trigonal GaIn2Sc3N6 [P-3m1] was studied in DFT (r2SCAN), where its me* equals 0.66 m_e. hexagonal ordered Rb0.5Cs0.5InSe2 [P-6m2] was studied in LDA (VWN), where its me* equals 0.12 m_e. Within AM05, LuScNb2O8 [Cm] is found to have a me* of 1.06 m_e. orthorhombic MgSr2SbAs [Cmc21] was studied in AK13, where its me* equals 0.41 m_e. K2AcSbS4 [P2/m] was studied in mBEEF (remark: doubtful), where its me* equals 0.42 m_e. Cd4HgS5 [R3m] was studied in WC, where its me* equals 0.08 m_e. cubic AlAuHf [F-43m] was studied in MS2, where its me* equals 0.30 m_e. monoclinic Ca4Ba2Se5S [C2] was studied in PBEsol+D3(BJ) (remark: doubtful), where its me* equals 0.39 m_e. orthorhombic ordered Ta2.5Nb0.5N5 [Amm2] was studied in DFT-PBEsol (remark: doubtful), where its me* equals 0.39 m_e. LaSH [P-6m2] was studied in SCAN, where its me* equals 0.41 m_e. Within rSCAN, orthorhombic Pb3S2Se [Immm] (remark: doubtful) is found to have a me* of 0.16 m_e. Within DFT-PBEsol, Ti2Ru3Bi2 [R3m] (remark: doubtful: the gap is so narrow that the bands may be inverted) is found to have a me* of 0.72 m_e.